First-principles data

the sixth intermediate in the aqueous cleavage of the Si-N bond of Si(NHSiH3)2F-NHSiH3 (a cluster model of silicon nitride) by HF with H3O⁺ (3 further explicit waters, etchant at 1 mol/L, its parts already together, associative path; at this point: adduct) was studied in B3LYP-D4/C-PCM, where its Si–N(leaving group) distance equals 1.937 Å, its silicon–oxygen distance in the new bond equals 1.718 Å and its ∠(new ligand–central atom–leaving group) equals 88 °. Within r²SCAN+rVV10, H₂S adsorbed on OH-terminated 4H-SiC(0001), with one OH on each top Si atom (coverage 1.02 per nm², intact) (remark: an idealized termination) is found to have a q_ads (Bader, net) of 0.01 e and a change in vacuum level on adsorption of 0.03 eV. Within rev-vdW-DF2, decomposition of adsorbed Rh(CH₃)Cl₂ to adsorbed RhCl₂ and adsorbed CH₃ on Al/Rh-terminated RhAl(110) (remark: this method missed its lab check) is found to have a forward activation barrier from the adsorbed reactant of 0.67 eV. Within DFT (LDA), TiO₂ (rutile) ((111) film strained 50% of the way to the lattice of RhO2, space group C2/m, the ideal rutile cell's axes a ≤ b) (remark: the same calculation in PBEsol on the r2SCAN+rVV10 structure missed its lab check; its symmetry isn't settled) is found to have an optical dielectric constant along the a axis of 7.50, a clamped-ion permittivity along the b axis of 7.50 and a high-frequency relative permittivity parallel to the c axis of 8.81. Within DFT-r2SCAN, a Zn atom (bonded to 4 O; 2.55 Å from the defect) at interstitial H (charge +1; as a hydroxyl; nearest metals Zn at 2.4 Å, Zn at 2.5 Å, In at 2.6 Å, Ga at 2.6 Å and In at 2.7 Å) in amorphous mixed oxide of indium, gallium and zinc in the atomic proportions 1:3:2 (remark: such values missed their lab check; a learned potential made the glass) is found to have an electric quadrupole interaction constant C_Q(⁶⁷Zn) of -10.2 MHz and an electric field gradient asymmetry parameter of 0.70. Within ωB97M-V/C-PCM//B3LYP-D4, the aqueous-phase reaction of HF with SiH₂(OH)-SiH₂OH (Si cluster model) that breaks the Si-Si bond (3 further explicit waters, etchant at 1 mol/L, associative path) (remark: this method missed its lab check) is found to have a product-complex free energy at 25 °C, referenced to the free reactants of -125.9 kJ/mol. Within PBEsol on HSE06 geometries, a Vac_Si center in zinc-blende Si₀.₅Ge₀.₅ (an ordered alloy, charge -2, spin 1, about C3v symmetry, nucleus: Ge with 4 Si at 2.40 to 2.42 Å, 4.12 Å from the atom with the most spin, mean of 6 alike) (remark: the ground state is unsure) is found to have a Voronoi spin population of the atom of 0.028 electrons. Within RPBE + transition-state theory with r²SCAN vibrations, RhSi (space group Pnma) (0.2 at.% excess Rh) (remark: the same calculation in r2SCAN missed its lab check on diffusion in compounds; a lower path may exist) is found to have an E_a of the net-transport (non-tracer) diffusivity of Si along a at 300 °C of 1.37 eV, a lg D of Si parallel to a at 100 °C, mass-transport diffusivity rather than tracer diffusivity, D in cm² s⁻¹ of -24.1, a lg D of Si parallel to a at 300 °C, mass-transport diffusivity rather than tracer diffusivity, D in cm² s⁻¹ of -17.6 and a lg D of Si parallel to a at 400 °C, mass-transport diffusivity rather than tracer diffusivity, D in cm² s⁻¹ of -15.9. Within LAK with a full core hole on r²SCAN geometries, an O atom (neighbours Zn at 1.90 Å (which has 5 O), Zn at 1.92 Å (4 O), In at 2.06 Å (5 O)) in amorphous mixed oxide of indium, gallium and zinc in the atomic proportions 2:1:2 (defect-free, quenched sample 4, 1 eV broadening, energy scale calibrated to ZnO's measured peak) (remark: such values missed their lab check; a learned potential made the glass) is found to have an O K-edge absorption onset at a cross section of 0.25 Mb of 531.43 eV, a normalized first moment of the O K-edge XAS spectrum over 528–548 eV of 538.24 eV, an energy of the 1st of 3 peaks in the oxygen K-edge X-ray absorption spectrum of 534.1 eV, an E_peak (O K-edge XAS, 2nd of 3 peaks) of 537.1 eV and an O K-edge XAS peak energy E_peak (3rd of 3) of 542.3 eV. the loss of one H atom from adsorbed HCOOH to the Mo(110) surface, leaving COOH* and H*, at an oxygen precoverage of 6.2 atoms per nm² (1.12 nm² cell) was studied in harmonic transition-state theory on rev-vdW-DF2 (remark: this method missed its lab check on clean surfaces' barriers; the barrier may be too high, as the path starts above the reactants' lowest state; the layer rearranges into a higher form than its reference, and a lower one may exist; any barrier to entering the layer is left out), where its log₁₀ of the reaction probability per gas-surface collision at 300 °C, without blocking by the layer equals 0.0. Within r²SCAN+rVV10, a C atom (bonded to 2 H, C and P) of intact adsorbed BuPO3H2 on hydroxylated (1̄11) surface of monoclinic HfO₂ with 2.3 terminal and 2.3 bridging OH groups per nm² (coverage 0.76 per nm²) (remark: at best metastable, as a reacted form is lower) is found to have a carbon–hydrogen bond length of 1.09 Å, a d(C–C) of 1.54 Å, a carbon–phosphorus bond length of 1.79 Å and a z coordinate relative to the highest non-hydrogen atom of the slab without adsorbate of 3.0 Å. A surface Ga atom (bonded to 3 O, and to C of the adsorbate; 1.0 Å below the adsorbate-free surface's top heavy atom) beside reacted GaMe3 (split into C2H6Ga (on O) and CH3 (on Ga)) on amorphous InGaZnO4 with 6.9 OH per nm² (coverage 0.86 per nm²) was studied in HSE06 ΔSCF on r²SCAN+rVV10 geometries (remark: its lab check passed, but had no case like this; one small patch, and a learned potential made the glass; the surface is metastable, as it has a lower form; its calibration, in a metal, may not carry over; other products may be lower), where its Ga 2p3/2 core-level binding energy (CLBE, from the surface's pre-adsorption vacuum level, aligned to one measured peak) equals 1121.82 eV. Within CCSD(T)//ωB97M-V, the gas-phase reaction ScCl3 + H2O → ScCl2(OH) + HCl (remark: not checked against measurements; the saddle lies below the separated products; the reactants first form a complex; a lower saddle may have been missed; the barrier from the reactants' complex may be much higher) is found to have a ΔH‡ (298 K), one step, relative to separated reactants of -35.9 kJ/mol. Within PBEsol on rescaled r²SCAN geometries, a substrate-free layer, 0.21 nm thick, parallel to the (0001) plane of VSi₂ (space group P6₂22) (1 atomic layer) (remark: not checked against measurements) is found to have an excess energy with respect to bulk at 0 K of 1.720 eV/atom and an excess energy per unit nominal surface area at 0 K of 2.33 J/m^2. A Zn atom (neighbours O at 1.94, 1.95 and 1.96 Å; nearest metal Ga at 2.71 Å; 2.39 Å from the defect) at an O vacancy holding two H (charge +1; as H2; the missing O was bonded to 2 Ga and 2 Zn; nearest metals Ga at 1.9 Å, Zn at 2.4 Å, Zn at 3.0 Å, Zn at 3.0 Å and Ga at 3.1 Å) in amorphous Ga-Zn oxide (Ga:Zn = 1:1) was studied in HSE06 on r²SCAN geometries (remark: a learned potential made the glass; this form is never the stable one in HSE06), where its site-projected s spin magnetisation (PAW sphere) equals 0.030 electrons, its p-orbital spin population in the atom's PAW sphere equals 0.027 electrons and its d component of the site-projected spin magnetisation (PAW sphere) equals 0.013 electrons. Within r²SCAN + transition-state theory with r²SCAN vibrations, the Al vacancy on Al/Sc-terminated C15 Al2Sc(110) (ideal cut, lowest-energy termination) (remark: this method missed its lab check on pure metals' adatoms; its lowest form is Al vacancy plus Al on Sc's site plus Sc on Al's site; uses lower magnetic states in which it wasn't relaxed; this ideal face wouldn't be stable in equilibrium) is found to have a decimal logarithm of the defect diffusivity in cm²/s for surface migration across [1̄10] at 300 °C of -20.7, a lg(δD) for surface mass transport, δD in cm³/s, T = 100 °C, across [1̄10], stoichiometric crystal of -49.9, a lg(δD) for surface mass transport, δD in cm³/s, T = 300 °C, across [1̄10], stoichiometric crystal of -35.1 and a lg(δD) for surface mass transport, δD in cm³/s, T = 400 °C, across [1̄10], stoichiometric crystal of -31.1. Within DFT-r2SCAN, a Vac_Re center in Al₆Re (space group Cmcm) (remark: not checked against measurements; a lower path may exist; may not be converged with the cell's size) is found to have a migration volume ΔV_m along [001] of 4.4 Å3, a Vineyard attempt frequency along c of 320 THz and an absolute value of the imaginary vibrational frequency at the transition state for the jump along the c axis of 1.9 THz. silicon-doped HfO₂, orthorhombic, space group Pbcn (No. 60), 6.25% cation-site doping (clamped to the polar phase's (111) plane at +3% biaxial strain, in its own lowest orientation, one quasi-random Hf30Si2O64 cell) was studied in r²SCAN+rVV10 (remark: not checked against measurements), where its E − E(monoclinic film) equals 26.6 meV per formula unit. Within harmonic transition-state theory on RPBE//rev-vdW-DF2, the reaction Ti(C2H5)CpCl2* + H* → TiCpCl2* + C2H6* on Al-terminated γ-TiAl(110) (remark: may include the slab's own magnetism; the barrier may be far too high, as the path may not begin at the reactant's lowest pose) is found to have a log₁₀(k_−1/s⁻¹), reverse step, per site with θ = 1 for each reacting adsorbate, T = 300 °C of -10.9. Within PBEsol on r²SCAN+rVV10 geometries, paired Sc_Ga and O_N substituents at the 180° DW on (101̄0) in wz-GaN (the zigzag inversion boundary IDB*, charge +1, defect at (0.333, 0.667, 0) and (0.333, 0.667, -0.5) of the non-polar parent's cell, one defect per 99 Å² of wall, wall moving held flat) (remark: not checked against measurements; uncorrected for its images' field, which can attract the wall) is found to have an E_a for the wall step through the defect, easier direction of 3.133 eV, an activation energy for the domain wall to step through the defect (harder direction) of 3.209 eV, a highest overall energy barrier for domain-wall motion past the defect in the easier direction of 3.347 eV and an overall barrier to wall passage through the defect, higher-barrier direction of 3.595 eV. YCoGe2 (space group Cmcm) (r2SCAN structure, axes c < a < b) was studied in DFT-PBEsol, where its (ρ₀λ)_a, constant mean free path equals 11.5 ×10⁻¹⁶ Ω m², its product of bulk resistivity and electron mean free path for current along b, with constant mean free path equals 34.7 ×10⁻¹⁶ Ω m², its ρ₀λ product along c (constant mean free path approximation) equals 9.25 ×10⁻¹⁶ Ω m² and its ρλ (constant λ, from direction-averaged σ) equals 13.4 ×10⁻¹⁶ Ω m². Within optB88-vdW//rev-vdW-DF2, SiH2I adsorbed on Ni-terminated δ-Ni2Si(100) (axes b < a < c) (remark: the same calculation in rev-vdW-DF2 missed its lab check; a pose with a barely broken bond is lower; some starts fell apart, so it may be short-lived) is found to have a formation energy (gas-phase references: SiH₄, HI, H₂) of -2.78 eV. gas-phase dissociative attachment (e + Mo(CF₃)Cl₅ → CF₃ + MoCl₅⁻) was studied in r²SCAN-D4//ωB97X-D3(BJ) (remark: not checked against measurements), where its 0 K thermochemical limit for the reaction equals -3.37 eV. An O atom (bonded to 1 In and 3 Zn at 1.97 to 2.10 Å) in amorphous mixed oxide of indium, gallium and zinc in the atomic proportions 1:1:4 (defect-free, quenched sample 3) was studied in HSE06 on r²SCAN geometries (remark: such values missed their lab check; a learned potential made the glass), where its ¹⁷O NMR quadrupolar coupling parameter C_Q equals -3.02 MHz. Within DD-PBE0, a peroxo species hosting self-trapped holes (charge state +2) in amorphous In-Ga-Zn-O (cation composition 1:2:1) (on atoms within a few Å of an O site at the top of the valence band, originally bonded to Ga at 1.92 Å, Zn at 1.92 Å, Zn at 1.95 Å, In at 2.41 Å, Fermi level at the conduction band minimum, against the perfect film) (remark: a learned potential made the glass; not checked against measurements, and a related check on crystals missed; one site in one model) is found to have an energy required to form the defect in charge state +2 of 3.63 eV. A Ti atom (bonded to 5 N at 2.04 to 2.13 Å and 1 O at 2.20 Å; bonded to the added O; 2.2 Å into the electrode from the electrode's outer plane) at interstitial O (2.3 Å into the electrode from the electrode's outer plane) in a stack of TiN(001)/a-HfO₂/TiN(001) stack with 5.2 extra O atoms per nm² was studied in LAK ΔSCF on r²SCAN geometries (remark: atoms' shifts narrowly missed their lab check; one small model of the interface; the stack has a lower, rebuilt form; includes a wider rearrangement of the stack), where its Ti 2p3/2 core-electron binding energy (CEBE) from the Fermi level, with one-line calibration to experiment equals 455.30 eV and its Ti 2p core-level shift relative to the mean binding energy inside the defect-free electrode equals 0.37 eV. the gas-phase reaction V(O)Et3 → V(O)Et2 + Et was studied in a collision-limit estimate on CCSD(T)//PBE0-D3(BJ) (remark: not checked against measurements), where its log₁₀ of the upper-bound high-pressure-limit rate coefficient in s⁻¹ at 200 °C equals -3.9, its log₁₀ of the upper-bound high-pressure-limit rate coefficient in s⁻¹ at 300 °C equals 0.0 and its log₁₀ of the upper-bound high-pressure-limit rate coefficient in s⁻¹ at 400 °C equals 2.8. Within B3LYP-D4/C-PCM with no outer waters, the [Ru(C₂H₄NO₂)₂(H₂O)₂]⁺ cation in water (octahedral, doublet, ligand bound by 2 amine N and 2 carboxyl O; ligand, in any protonation state: glycinate) is found to have a maximum harmonic vibrational wavenumber of 3798 cm-1. Within transition-state theory on r²SCAN+rVV10, the reaction C3H4F3S* → C3H3F3 + S* + H* at a full inhibitor layer of CF3C2H4SH (bound by CF3C2H4SH + NH2* → C3H4SF3* + NH3; 3.4 per nm²) on amorphous Si₃N₄ surface with 4.3 NH₂ nm⁻² and 4.3 NH nm⁻² (1.16 nm² cell) (remark: this method missed its lab check on layers' densities and losses; its edge-sharing tetrahedra may be unusually reactive; one patch of a glass that a learned potential made; the slab has a lower form) is found to have a log10[k_des(product) (s⁻¹)] at 250 °C of 12.3. (Al_Hf, V_O) defect pair at the 180° domain wall parallel to (010) in the polar orthorhombic Pca2₁ phase of Hf₀.₅Zr₀.₅O₂ (with the tetragonal pattern kept and the polar layers in register, cations ordered in planes that alternate along c, charge +1, defect at (0, 0, 0) and (0.25, -0.25, -0.25) of the non-polar parent's cell, 3-fold O site, one defect per 53 Å² of wall, wall moving with oxygen staying in its cation tetrahedron) was studied in PBEsol on r²SCAN+rVV10 geometries (remark: not checked against measurements; the wall slides freely from some places; uncorrected for its images' field, which can attract the wall), where its highest overall energy barrier for domain-wall motion past the defect in the easier direction equals 0.365 eV and its overall barrier to wall passage through the defect, higher-barrier direction equals 0.437 eV. rock-salt ZrN (averaged over orientations, single crystal with fully diffuse surfaces) was studied in PBEsol + a Boltzmann size-effect model (remark: not checked against measurements; its bulk resistivity comes from a calculation that missed its lab check), where its electrical resistivity at T = 295 K for a square cross-section interconnect line with 5 nm width equals 23.8 μΩ cm, its electrical resistivity at T = 295 K for a square cross-section interconnect line with 10 nm width equals 17.0 μΩ cm, its electrical resistivity at T = 295 K for a square cross-section interconnect line with 20 nm width equals 13.7 μΩ cm and its electrical resistivity at T = 295 K for a square cross-section interconnect line with 50 nm width equals 11.9 μΩ cm. Interstitial H diffusion in Ni (space group Fm3̄m) (ferromagnetic) was studied in RPBE (remark: this method missed its lab check on activation energies), where its migration barrier for 3D diffusion without ZPE correction equals 0.38 eV and its E_m (3D diffusion, with ZPE) equals 0.43 eV.